First-principles data

Formula; Symmetry; Functional; ħω_p (intraband, unscreened) [eV]; Unscreened plasma energy (minimum over polarisation directions) [eV]; Lowest volume plasmon energy Ep [eV]; −ε′/ε″ (633 nm); Solar absorptance at zero transmittance [%]; T_vis of a 10 nm film [%]
Zn5Ga3; I-4m2, no. 119; r2SCAN meta-GGA; 10.41; 9.75; 13.22; 1.6; 11; 10